* Cd5S2SeTe2 in No. 107, at 2 GPa: vdW-DF-cx volume 23.3 Å³ per atom